DFT results

We ran r²SCAN+rVV10 on adsorbed H₂S on clean RuO₂(110) (adsorbed without dissociation, 0.85/nm²) (remark: the slab's magnetism is unchecked; the slab's magnetism is probably much exaggerated; at best metastable, as a reacted form is lower in r2SCAN+rVV10) and found that its surface deformation energy is 0.11 eV, its deformation energy of the adsorbate is 0.02 eV, its E_int between the deformed adsorbate and surface is -1.52 eV, its nonlocal correlation contribution to the adsorption energy (dispersion) is -0.23 eV, its change in vibrational zero-point energy (ZPE) due to adsorption is 0.08 eV and its highest normal-mode wavenumber of the adsorbate in the harmonic approximation is 2651 cm⁻¹.
When CrCp2 adsorbed on bare Cu(111) (coverage 1.14 per nm², intact) is calculated with r²SCAN+rVV10, the surface deformation energy is 0.00 eV, the deformation energy of the adsorbate is 0.04 eV, the E_int between the deformed adsorbate and surface is -0.98 eV and the nonlocal correlation contribution to the adsorption energy (dispersion) is -0.48 eV.
When atomic N adsorbed on bare CoSi2(111), ending in a Si-Co-Si trilayer (θ = 0.91 nm⁻²) is calculated with r²SCAN+rVV10 (remark: a bond of the surface opens), the surface deformation energy is 0.64 eV, the E_int between the deformed adsorbate and surface is -6.05 eV, the nonlocal correlation contribution to the adsorption energy (dispersion) is -0.16 eV, the change in vibrational zero-point energy (ZPE) due to adsorption is 0.09 eV and the highest normal-mode wavenumber of the adsorbate in the harmonic approximation is 747 cm⁻¹.
We ran r²SCAN+rVV10 on NF₃ on unpassivated, bare W(110) (adsorbed without dissociation, 0.88/nm²) (remark: at best metastable, as a reacted form is lower in r2SCAN+rVV10) and found that its surface deformation energy is 0.05 eV, its deformation energy of the adsorbate is 0.01 eV, its E_int between the deformed adsorbate and surface is -0.58 eV, its nonlocal correlation contribution to the adsorption energy (dispersion) is -0.26 eV, its change in vibrational zero-point energy (ZPE) due to adsorption is 0.00 eV and its highest normal-mode wavenumber of the adsorbate in the harmonic approximation is 792 cm⁻¹.
When benzotriazole adsorbed on TiN(111), with a full layer of NH in the places of the next N (adsorbed without dissociation, 1.08/nm²) is calculated with r²SCAN+rVV10 (remark: an idealized termination), the surface deformation energy is 0.13 eV, the deformation energy of the adsorbate is 0.03 eV, the E_int between the deformed adsorbate and surface is -0.82 eV and the nonlocal correlation contribution to the adsorption energy (dispersion) is -0.36 eV.
We ran r²SCAN+rVV10 on Zr(NMe2)4 adsorbed on Mo(110), with half a layer of O in threefold hollows (2×1) (adsorbed without dissociation, 0.89/nm²) (remark: partly dissociated, with a bond stretched by over 18%) and found that its surface deformation energy is 0.76 eV, its deformation energy of the adsorbate is 2.76 eV, its E_int between the deformed adsorbate and surface is -6.90 eV and its nonlocal correlation contribution to the adsorption energy (dispersion) is -1.37 eV.
We ran r²SCAN+rVV10 on AlMe3 adsorbed on Si(111), with one CH3 on each top Si atom (coverage 0.87 per nm², intact) and found that its surface deformation energy is 0.01 eV, its deformation energy of the adsorbate is 0.03 eV, its E_int between the deformed adsorbate and surface is -0.50 eV and its nonlocal correlation contribution to the adsorption energy (dispersion) is -0.26 eV.
We ran r²SCAN+rVV10 on ZrCl₄ adsorbate on a bare α-Al₂O₃(0001) slab (adsorbed without dissociation, 0.73/nm²) and found that its surface deformation energy is 2.77 eV, its deformation energy of the adsorbate is 3.94 eV, its E_int between the deformed adsorbate and surface is -11.09 eV, its nonlocal correlation contribution to the adsorption energy (dispersion) is -0.61 eV, its change in vibrational zero-point energy (ZPE) due to adsorption is 0.05 eV and its highest normal-mode wavenumber of the adsorbate in the harmonic approximation is 376 cm⁻¹.
When SiMe3(OEt) adsorbed on bare θ-TaN(0001), ending in Ta (adsorbed without dissociation, 1.12/nm²) is calculated with r²SCAN+rVV10 (remark: the surface is metastable, as it has a lower form; at best metastable, as a reacted form is lower in r2SCAN+rVV10), the surface deformation energy is 0.21 eV, the deformation energy of the adsorbate is 1.51 eV, the E_int between the deformed adsorbate and surface is -2.87 eV and the nonlocal correlation contribution to the adsorption energy (dispersion) is -0.76 eV.
We ran r²SCAN+rVV10 on HI adsorbed on Ru(0001), with a full layer of H in fcc hollows (coverage 0.99 per nm², intact) and found that its surface deformation energy is 0.00 eV, its deformation energy of the adsorbate is 0.00 eV, its E_int between the deformed adsorbate and surface is -0.26 eV, its nonlocal correlation contribution to the adsorption energy (dispersion) is -0.18 eV, its change in vibrational zero-point energy (ZPE) due to adsorption is 0.02 eV and its highest normal-mode wavenumber of the adsorbate in the harmonic approximation is 2270 cm⁻¹.
We ran r²SCAN+rVV10 on GaMe3 adsorbed on fluorinated anatase TiO2(101), with 5.2 terminal F and 5.2 bridging F per nm² (adsorbed without dissociation, 0.86/nm²) (remark: the gap nearly closes, so it's sensitive to the cell and method) and found that its surface deformation energy is 0.08 eV, its deformation energy of the adsorbate is 0.06 eV, its E_int between the deformed adsorbate and surface is -0.64 eV and its nonlocal correlation contribution to the adsorption energy (dispersion) is -0.28 eV.
When NH₃ on the pristine trigonal α-quartz SiO₂ (0001) surface closed by siloxane bridges (adsorbed without dissociation, 0.70/nm²) is calculated with r²SCAN+rVV10, the surface deformation energy is 0.09 eV, the deformation energy of the adsorbate is 0.00 eV, the E_int between the deformed adsorbate and surface is -0.29 eV, the nonlocal correlation contribution to the adsorption energy (dispersion) is -0.09 eV, the change in vibrational zero-point energy (ZPE) due to adsorption is 0.05 eV and the highest normal-mode wavenumber of the adsorbate in the harmonic approximation is 3590 cm⁻¹.
We ran r²SCAN+rVV10 on BH₃ on clean monoclinic ZrO₂(1̄11) (adsorbed without dissociation, 0.75/nm²) and found that its surface deformation energy is 0.37 eV, its deformation energy of the adsorbate is 1.34 eV, its E_int between the deformed adsorbate and surface is -4.11 eV, its nonlocal correlation contribution to the adsorption energy (dispersion) is -0.17 eV, its change in vibrational zero-point energy (ZPE) due to adsorption is 0.17 eV and its highest normal-mode wavenumber of the adsorbate in the harmonic approximation is 2542 cm⁻¹.
When iPrOH adsorbed on bare Ti(0001) (adsorbed without dissociation, 0.84/nm²) is calculated with r²SCAN+rVV10 (remark: the slab's magnetism is unchecked; the slab's magnetism is probably much exaggerated; at best metastable, as a reacted form is lower in r2SCAN+rVV10), the surface deformation energy is 0.15 eV, the deformation energy of the adsorbate is 0.09 eV, the E_int between the deformed adsorbate and surface is -1.27 eV and the nonlocal correlation contribution to the adsorption energy (dispersion) is -0.31 eV.
We ran r²SCAN+rVV10 on adsorbed WOCl₄ on the Si₀.₅Ge₀.₅(100)-2×1 surface with singly H-terminated dimers (one H per dimer atom) (adsorbed without dissociation, 0.82/nm²) (remark: the gap nearly closes, so it's sensitive to the cell and method; one random arrangement of the alloy) and found that its surface deformation energy is 0.05 eV, its deformation energy of the adsorbate is 0.05 eV, its E_int between the deformed adsorbate and surface is -0.81 eV, its nonlocal correlation contribution to the adsorption energy (dispersion) is -0.42 eV, its change in vibrational zero-point energy (ZPE) due to adsorption is 0.01 eV and its highest normal-mode wavenumber of the adsorbate in the harmonic approximation is 1045 cm⁻¹.
When MoCl5 adsorbed on bare NiAl(110) (coverage 1.08 per nm², intact) is calculated with r²SCAN+rVV10, the surface deformation energy is 0.39 eV, the deformation energy of the adsorbate is 2.26 eV, the E_int between the deformed adsorbate and surface is -6.30 eV, the nonlocal correlation contribution to the adsorption energy (dispersion) is -0.65 eV, the change in vibrational zero-point energy (ZPE) due to adsorption is 0.01 eV and the highest normal-mode wavenumber of the adsorbate in the harmonic approximation is 361 cm⁻¹.
When EtSH adsorbed on a free monolayer of MoS2, with one top S in 16 missing (adsorbed without dissociation, 0.72/nm²) is calculated with r²SCAN+rVV10, the surface deformation energy is 0.36 eV, the deformation energy of the adsorbate is 0.26 eV, the E_int between the deformed adsorbate and surface is -1.14 eV and the nonlocal correlation contribution to the adsorption energy (dispersion) is -0.45 eV.
When adsorbed BCl₃ on the hydroxylated (001) surface of monoclinic HfO₂, with 7.6 bridging OH groups per nm² (adsorbed without dissociation, 0.95/nm²) is calculated with r²SCAN+rVV10, the surface deformation energy is 1.27 eV, the deformation energy of the adsorbate is 2.24 eV, the E_int between the deformed adsorbate and surface is -5.54 eV, the nonlocal correlation contribution to the adsorption energy (dispersion) is -0.42 eV, the change in vibrational zero-point energy (ZPE) due to adsorption is 0.03 eV and the highest normal-mode wavenumber of the adsorbate in the harmonic approximation is 1050 cm⁻¹.
We ran r²SCAN+rVV10 on In(NMe2)3 adsorbed on bare bixbyite In2O3(111) (adsorbed without dissociation, 0.56/nm²) and found that its surface deformation energy is 0.68 eV, its deformation energy of the adsorbate is 0.62 eV, its E_int between the deformed adsorbate and surface is -5.34 eV and its nonlocal correlation contribution to the adsorption energy (dispersion) is -0.99 eV.
When SiH4 adsorbed on GaN(0001), with H on three in four of the top Ga atoms (adsorbed without dissociation, 0.95/nm²) is calculated with r²SCAN+rVV10 (remark: the slab has an unscreened polarization field), the surface deformation energy is 0.07 eV, the deformation energy of the adsorbate is 0.06 eV, the E_int between the deformed adsorbate and surface is -0.75 eV, the nonlocal correlation contribution to the adsorption energy (dispersion) is -0.19 eV, the change in vibrational zero-point energy (ZPE) due to adsorption is 0.03 eV and the highest normal-mode wavenumber of the adsorbate in the harmonic approximation is 2294 cm⁻¹.
When N₂O/β-Si₃N₄(0001) with 6.0 NH₂ and 6.0 NH per nm² (adsorbed without dissociation, 0.67/nm²) is calculated with r²SCAN+rVV10, the surface deformation energy is 0.01 eV, the deformation energy of the adsorbate is 0.00 eV, the E_int between the deformed adsorbate and surface is -0.27 eV, the nonlocal correlation contribution to the adsorption energy (dispersion) is -0.13 eV, the change in vibrational zero-point energy (ZPE) due to adsorption is 0.02 eV and the highest normal-mode wavenumber of the adsorbate in the harmonic approximation is 2344 cm⁻¹.
When CHF₃ adsorption complex on hydroxylated rutile SnO₂(110) (4.7 terminal OH/nm², 4.7 bridging OH/nm²) (adsorbed without dissociation, 0.78/nm²) is calculated with r²SCAN+rVV10, the surface deformation energy is 0.04 eV, the deformation energy of the adsorbate is 0.01 eV, the E_int between the deformed adsorbate and surface is -0.38 eV, the nonlocal correlation contribution to the adsorption energy (dispersion) is -0.17 eV, the change in vibrational zero-point energy (ZPE) due to adsorption is 0.02 eV and the highest normal-mode wavenumber of the adsorbate in the harmonic approximation is 3153 cm⁻¹.
We ran r²SCAN+rVV10 on Hf(NMe2)4 adsorbed on bare hexagonal La2O3(0001) (adsorbed without dissociation, 0.83/nm²) and found that its surface deformation energy is 0.36 eV, its deformation energy of the adsorbate is 1.23 eV, its E_int between the deformed adsorbate and surface is -4.23 eV and its nonlocal correlation contribution to the adsorption energy (dispersion) is -1.02 eV.
We ran r²SCAN+rVV10 on SiH₂I₂(ads) on surface-fluorinated wurtzite-structure ZnO(101̄0) with 11.9 F per 100 Å² (adsorbed without dissociation, 0.75/nm²) (remark: the surface is metastable, as it has a lower form; at best metastable, as a reacted form is lower in r2SCAN+rVV10) and found that its surface deformation energy is 0.06 eV, its deformation energy of the adsorbate is 0.01 eV, its E_int between the deformed adsorbate and surface is -0.75 eV, its nonlocal correlation contribution to the adsorption energy (dispersion) is -0.40 eV, its change in vibrational zero-point energy (ZPE) due to adsorption is 0.01 eV and its highest normal-mode wavenumber of the adsorbate in the harmonic approximation is 2281 cm⁻¹.